Calculated properties

- Nd$_3$GaC$_3$ (P6$_3$/m), (10-12)-oriented surface: r2SCAN+D4 specific surface energy 1.2 J/m²
- Ba$_8$Sr$_7$WO$_4$(O$_2$)$_{14}$ (P1), (0 0 1)-oriented surface: r2SCAN meta-GGA (remark: perhaps lowered by a distortion) specific surface energy 0.5 J/m²
- CdGaAl3Sb4Se (R3m), (11-20) surface: r2SCAN+rVV10 specific surface energy 0.7 J/m²
- Bi2Au4O5 (Pnna), (010) surface: r2SCAN meta-GGA specific surface energy 0.5 J/m²
- HoPdAs (Pnma), (1 0 1)-oriented surface: r2SCAN meta-GGA specific surface energy 1.4 J/m²
- Mn$_5$Fe$_5$Ga$_2$ (C2/m), (0 0 1)-oriented surface: r2SCAN meta-GGA specific surface energy 1.8 J/m²
- hexagonal close-packed Al, (10-10)-oriented surface: r2SCAN meta-GGA specific surface energy 0.9 J/m²; vs lab value: Al (Fm-3m): mean surface energy 1.1 J/m² (300 K, approximate)
- Ca3GaO (Pm-3m), (100) surface: r2SCAN meta-GGA specific surface energy 0.8 J/m²
- LiPdCu (P3m1), (10-10) surface: r2SCAN meta-GGA specific surface energy 1.2 J/m²
- Fe$_5$Pd (Cmmm), (0 6 1)-oriented surface: r2SCAN meta-GGA specific surface energy 2.2 J/m²
- MgZrO$_3$ (I4/mcm), (2 1 1)-oriented surface: r2SCAN meta-GGA (remark: perhaps lowered by a distortion) specific surface energy 0.1 J/m²
- HgInAlS$_4$ (I-4), (1 0 0)-oriented surface: r2SCAN+rVV10 specific surface energy 0.6 J/m²
- ErIrP (I4$_1$md), (1 1 0)-oriented surface: r2SCAN meta-GGA specific surface energy 1.5 J/m²
- TiPd$_7$Pb$_2$ (I4/mmm), (0 0 1)-oriented surface: r2SCAN meta-GGA specific surface energy 0.7 J/m²
- Dy$_4$RuTe (Pnma), (1 0 3)-oriented surface: r2SCAN meta-GGA specific surface energy 0.8 J/m²
- Bi$_2$TiO$_5$ (Cmc2$_1$), (1 1 0)-oriented surface: DFT (PBEsol) specific surface energy 0.8 J/m²
- W5Si3-type Cr$_5$Si$_3$, (1 1 0)-oriented surface, spin polarisation off: r2SCAN meta-GGA specific surface energy 2.5 J/m²
- LuTa3O9 (P21/m), (102) surface: r2SCAN+rVV10 specific surface energy 1.3 J/m²
- Hf$_3$Mn$_2$Ga$_6$ (Pmmn), (0 1 0)-oriented surface: r2SCAN meta-GGA specific surface energy 1.6 J/m²
- BeGeSb$_2$ (I-42d), (1 1 4)-oriented surface: r2SCAN+rVV10 specific surface energy 0.9 J/m²
- ScNiCu (Imma), (031) surface, no spin: r2SCAN meta-GGA specific surface energy 1.9 J/m²
- Pt$_5$PbSi (P4/mmm), (1 1 1)-oriented surface: r2SCAN meta-GGA (remark: perhaps lowered by a distortion) specific surface energy 1.4 J/m²
- V$_6$NiSi (Pm-3), (2 2 1)-oriented surface: r2SCAN meta-GGA specific surface energy 2.7 J/m²
- Sr$_2$VCl$_6$ (P321), (10-11)-oriented surface: r2SCAN meta-GGA specific surface energy 0.4 J/m²
- Ag$_{16}$Ge$_7$O$_{20}$(PO$_4$) (P1), (1 0 1)-oriented surface: r2SCAN meta-GGA specific surface energy 0.7 J/m²
- Heusler Ru$_2$FeSn, (1 1 0)-oriented surface: r2SCAN+rVV10 specific surface energy 2.4 J/m²
- hexagonal MnAs, (10-10)-oriented surface: r2SCAN meta-GGA specific surface energy 0.9 J/m²
- Cu$_5$O$_2$(AsO$_4$)$_2$ (P-1), (1 1 1)-oriented surface: r2SCAN+U+rVV10 specific surface energy 0.8 J/m²
- HfCuGe (I4/mmm), (1 1 4)-oriented surface: DFT (PBEsol) specific surface energy 2.0 J/m²
- Be$_8$PbSn$_7$As$_{12}$P$_4$ (P1), (1 2 -1)-oriented surface: r2SCAN meta-GGA (remark: may be polar) specific surface energy 0.9 J/m²
- MnCoAl$_5$ (Cmcm), (0 1 0)-oriented surface: r2SCAN meta-GGA specific surface energy 1.5 J/m²
- SnC$_6$P$_2$H$_{18}$Cl$_4$ (P2$_1$/c), (1 0 -1)-oriented surface: r2SCAN+rVV10 specific surface energy 0.1 J/m²